Q: What does r2SCAN+rVV10//rev-vdW-DF2 give for adsorbed SiH$_{3}$N(CH$_{3}$)$_{2}$ on Si-terminated NbSi$_{2}$(10-12) carrying 16.3 pre-adsorbed F per nm² (A = 1.53 nm²) (remark: the same calculation in rev-vdW-DF2 missed its lab check on clean surfaces; the surface itself rearranges; it may split as it lands; the layer has a lower arrangement that the search missed; may include a further rebuilding of the surface)?
A: The E$_{ads}$ (negative if bound) is -0.52 eV.

Q: What does r2SCAN+rVV10 give for the clean SrO-terminated tetragonal SrTiO$_{3}$(001) surface after substitution of 2.5 O nm⁻² by 2 Br each (cell area 1.21 nm²) (remark: a rebuilt layer, which a real surface needn't reach)?
A: The initial mean Bader charge of surface Ti later bonded to 1 added Br is 2.32 e, the mean net atomic charge (Bader) after modification, surface Ti with 1 added Br neighbors is 2.27 e, the avg. Ti-O back bond length, surface before modification, intact bonds, surface Ti with 1 added Br is 1.957 Å and the average backbond length to O after the modification for surface Ti bound to 1 of the added Br (intact backbonds only) is 1.911 Å.

Task: estimate the G0W0@ωB97X-D3(BJ)//ωB97X-D3(BJ) result for gaseous Al(O2CH)3 (name: tris(formato)aluminium) (remark: not checked against measurements).
Answer: ionization energy of occupied level 8, counted from the highest, degenerate levels grouped 17.8 eV, ionization energy of occupied level 9, counted from the highest, degenerate levels grouped 17.9 eV, ionization energy of occupied level 10, counted from the highest, degenerate levels grouped 21.1 eV, ionization energy of occupied level 11, counted from the highest, degenerate levels grouped 21.7 eV, ionization energy of occupied level 12, counted from the highest, degenerate levels grouped 31.1 eV and ionization energy of occupied level 13, counted from the highest, degenerate levels grouped 34.7 eV

Task: estimate the r2SCAN on HSE06 geometries result for Sc replacing Zr neighboring Nb replacing Zr in baddeleyite (ZrO$_{2}$) (charge -1, spin 1/2, about C1 symmetry, nucleus: Zr with 7 O at 2.04 to 2.29 Å, 3.41 Å from the atom with the most spin) (remark: hardly checked against measurements for such a metal; the isotropic part lacks core polarization; in a test radical the isotropic part was over 25% off the all-electron value).
Answer: axial hyperfine parameter b of ⁹¹Zr (defined by A∥ = a + 2b) 0.70 MHz

Task: estimate the r2SCAN + T-matrix and Boltzmann transport result for Au replacing Zn in ZnInGaO$_{4}$ (R3m, No. 160) (ordered host, 1×10²⁰ defects per cm³ in charge state +1, at 300 K, within the RTA, excluding free-carrier scattering) (remark: this method missed its lab check on dopants that give free carriers; the defect's scattering is probably a little low; the real, disordered material conducts heat much less well).
Answer: phonon mean free path at 50% cumulative thermal conductivity 220 nm

Task: estimate the r2SCAN+rVV10 result for the reaction Si-OH + HBr → Si-Br + H2O of one molecule with one Si-OH bond in amorphous SiO2 with one OH group to six Si (modelled as Si36O75H6) (at one 1.61 Å bond picked as typical, with the attacked Si bonded to 4 O, and the leaving O to 1 H and 1 Si at an angle of 125° to the bond, with the molecule beside it, before it reacts) (remark: the glass is a bond-switching model).
Answer: Si–O distance (attacked atom to leaving atom) 1.61 Å, r(Si_attacked–Br_molecule) 5.27 Å, distance between the Br of the molecule and the transferred H 1.45 Å and d(O_leaving–H_transferred) 4.41 Å

Q: What does r2SCAN+rVV10//rev-vdW-DF2 give for the reaction H2* → 2 H* on Si-terminated MnP-type RhSi(011) (axes b < a < c) precovered with 8.8 Cl per nm² (A = 1.58 nm²) (remark: the same calculation in rev-vdW-DF2 missed its lab check on clean surfaces' barriers; it binds differently on the clean surface)?
A: The transition-state destabilisation relative to the clean surface, both energies referenced to the gas (positive = less stable) is -0.30 eV.

Task: estimate the PBEsol result for Y interface diffusion at the Rh(111) ∥ α-quartz SiO$_{2}$(0001) CSL interface (O-terminated) (domain-matched at 13:4 surface unit cells, 13.9° twist, SiO$_{2}$ carrying strains of -1.5% and -1.5%) (remark: the same calculation in r2SCAN missed its lab check; an idealized interface; metastable, as the host can rebuild around the defect; the defect probably lies lower away from the interface).
Answer: Y interstitial/interstitialcy migration energy, [-101] direction 3.99 eV and Y interstitial/interstitialcy migration energy, [1-21] direction 3.99 eV

Q: What does r2SCAN+rVV10//rev-vdW-DF2 give for the Rh(100) surface with adsorbed 1,3-cyclohexadiene (1.82 nm² cell, chd: 1,3-cyclohexadiene) (remark: not checked against measurements)?
A: The mean adsorption energy (per adsorbate, negative for favorable adsorption) at a surface density of 0.6 nm⁻² is -3.14 eV, the mean adsorption energy (per adsorbate, negative for favorable adsorption) at a surface density of 1.7 nm⁻² is -3.02 eV, the mean adsorption energy (per adsorbate, negative for favorable adsorption) at a surface density of 2.2 nm⁻² is -2.94 eV and the mean adsorption energy (per adsorbate, negative for favorable adsorption) at a surface density of 2.8 nm⁻² is -2.86 eV.

Q: What does HSE06 give for F on O's site next to N on O's site in cubic Y2O3 (Ia-3) (charge +1, spin 1/2, about C1 symmetry, nucleus: O with 4 Y at 2.21 to 2.34 Å, 4.64 Å from the atom with the most spin)?
A: The Fermi contact hyperfine coupling a$_{iso}$ of ¹⁷O is -5.71 MHz, the ¹⁷O anisotropic HFCC A$_{aniso}$ (A∥ = A$_{iso}$ + 2A_aniso) is -2.45 MHz, the oxygen-17 quadrupole coupling constant (QCC) is -0.70 MHz, the EFG asymmetry parameter η is 0.75, the site spin magnetisation (Voronoi-cell integration) is 0.014 electrons and the PAW-sphere s spin population of the atom is 0.001 electrons.

Task: estimate the B3LYP-D4/C-PCM result for the cleavage of the Si–O bond in the Sn silicate model cluster Si(OH)$_{3}$-OSn(OH)$_{3}$ by aqueous HF (extra explicit waters: 3, etchant: 1 M, mechanism: associative) (remark: this method missed its lab check; the metal has fewer neighbors than in many solids, so may react far more easily than its film; the metal may hold too few waters; forms with a further bridge, which can be much lower, were left out).
Answer: Gibbs free energy increase at 25 °C between the two points that define the ωB97M-V barrier 56.4 kJ mol⁻¹

Q: What does HSE06 on r2SCAN geometries give for a Ga atom (bonded to 5 O; 3.99 Å from the defect) at an O vacancy holding one H (charge +1; as H on metal; the missing O was bonded to 1 Ga and 2 Zn; nearest metals Ga at 1.8 Å, Zn at 1.9 Å, Zn at 2.1 Å, Zn at 2.9 Å and Ga at 3.3 Å) in amorphous mixed oxide of indium, gallium and zinc in the atomic proportions 2:1:3 (remark: such values missed their lab check; a learned potential made the glass)?
A: The ⁷¹Ga quadrupole coupling constant (C_Q) is 18.4 MHz.

Task: estimate the HISS result for N on O's site with added H near the interface of amorphous SiO2 on amorphous InGaZnO4 (model 2) (1.8 Å into the amorphous SiO2 from interface 1) (remark: one site in one model; the passivant doesn't stay bonded at the defect; includes a wider rearrangement of the stack; an unsure charge correction; not checked against measurements).
Answer: binding energy of H relative to a free H atom (positive if bound), Fermi level at the VBM of amorphous InGaZnO$_{4}$ 6.97 eV

Task: estimate the r2SCAN result for interstitial Si in MgZn7Se8 (F-43m) (an ordered alloy).
Answer: Bader charge of the Si atom in charge state +2 0.69 e, Bader charge of the Si atom in charge state 0 0.66 e and Bader charge of the Si atom in charge state -1 0.25 e

Task: estimate the HSE06 ΔSCF on r2SCAN geometries result for a Zn atom (neighbours O at 1.94, 1.94 and 2.06 Å; H at 1.58 Å; nearest metal Zn at 2.87 Å; 1.58 Å from the defect) at interstitial H (charge -1; as H on metal; nearest metals Zn at 1.6 Å, In at 2.0 Å, Zn at 2.7 Å, Zn at 2.8 Å and Zn at 3.1 Å) in amorphous mixed oxide of indium, gallium and zinc in the atomic proportions 4:2:3 (remark: not checked against measurements; a learned potential made the glass; usually not the lowest form at this charge; includes a lasting rearrangement of the glass; without the cell's charged background, about 0.2 eV higher per unit of positive charge).
Answer: Zn 2p binding energy relative to the average for zinc in the defect-free film 0.08 eV

Task: estimate the r2SCAN+rVV10 result for polar orthorhombic (Pca21) HfO$_{2}$ with Sc on 6.25% of the cation sites and compensating vacancies on 1.56% of the O sites (Hf$_{30}$Sc$_{2}$O$_{63}$ SQS (one configuration), (111) film strained biaxially by +1%, collective polarization reversal, o-t-o path) (remark: the tetragonal structure is distorted).
Answer: average relative displacement of anions and cations on polarization reversal 0.527 Å and path-averaged Z* per anion -1.94 e

Q: What does harmonic transition-state theory on RPBE//rev-vdW-DF2 give for the reaction Al(acac)(CH3)* → Al(acac)* + CH3* on Al-terminated NiAl(100) (acac: acetylacetonate)?
A: The 200 °C forward rate constant, log10(k/s⁻¹) is 0.6, the 300 °C forward rate constant, log10(k/s⁻¹) is 2.8, the 400 °C forward rate constant, log10(k/s⁻¹) is 4.3 and the base-10 logarithm of the per-site reverse rate constant in s⁻¹ at 300 °C and unit coverages is 6.9.

Task: estimate the HSE06-D3(BJ)//r2SCAN+rVV10 with a CCSD(T) cluster correction result for the etch step (*O)SiF3 + HF(g) + NH3(g) → *OH + NH3(g) + SiF4(g) (HF breaking the last Si-O back bond, with NH3 as the proton's relay; once the site has reacted with 2 HF) on α-cristobalite SiO$_{2}$(101) surface with a coverage of 4.9 F/nm² (in-plane cell area of 1.63 nm²) (remark: not checked against measurements).
Answer: overall reaction energy (isolated reactants to isolated products) -0.17 eV, ΔE (separated reactants → adsorbed products) -1.11 eV and total desorption energy of the two gaseous products 0.94 eV

Task: estimate the PBEsol result for the band of the antisymmetric As-H stretch of AsH2 bonded to Ge (one mode per cell) at the reacting site after the step AsH3(g) → AsH2* + H* (at the two atoms of one dimer (bare Ge and bare Ge)) on germanium (001) (clean, 2x1 reconstruction) (simulation cell of 2.6 nm²) (remark: the product may have lower forms).
Answer: ν̃_harm 2075 1/cm

Task: estimate the ωB97M-V//ωB97X-D3(BJ) result for the reactant adduct of the vapor-phase abstraction step Ta(CH$_{3}$O)$_{5}$ + CH$_{3}$ → Ta(CH$_{3}$O)$_{4}$(HCHO) + CH$_{4}$ (doublet spin state) (remark: not checked against measurements).
Answer: ΔH_298 with respect to the isolated reactants -7.2 kJ mol⁻¹

Q: What does RPBE on r2SCAN geometries give for Fe in solid solution in WC (P-6m2, No. 187) (element-rich limits at μ$_{i}$ = μ$_{i}$(pure element) or where a vacancy formation energy reaches zero, other compounds neglected) (remark: the same calculation in r2SCAN missed its lab check; this route is in doubt)?
A: The equilibrium activation energy for diffusion by the C vacancy mechanism, relative to its most stable site (W-rich limit) is 7.57 eV and the activation energy for C-vacancy-mediated diffusion at equilibrium under C-rich conditions, referenced to the most stable site is 8.79 eV.

Q: What does HSE06 give for a vacant B site neighboring O replacing N in BN (F-43m, No. 216) (charge -1, spin 1/2, about Cs symmetry, nucleus: B with 4 N at 1.51 to 1.59 Å, 1.51 Å from the atom with the most spin) (remark: in a test radical the isotropic part was over 25% off the all-electron value)?
A: The isotropic ¹¹B hyperfine coupling constant is -18.6 MHz and the axial part b of the boron-11 hyperfine tensor (where A∥ = a + 2b) is 2.63 MHz.

Q: What does DD-RSH-CAM give for a Pt interstitial in cubic BAs (remark: a lower state may be missing; unreliable, as a larger cell changes the relaxation energy greatly; this method missed its lab check on levels)?
A: The Franck-Condon shift d$_{FC}$ for capture of an electron by a center of charge +1 is 0.33 eV and the average vibrational quantum for electron capture by a centre of charge +1 is 35 meV.

Q: What does HSE06 give for W replacing Hf neighboring Si replacing Hf in baddeleyite-type HfO$_{2}$ (charge -2, spin 1, about C1 symmetry, nucleus: O with 3 Hf at 2.04 to 2.15 Å, 2.76 Å from the atom with the most spin) (remark: may be spin-contaminated)?
A: The integrated p spin density inside the atomic PAW sphere is 0.021 electrons.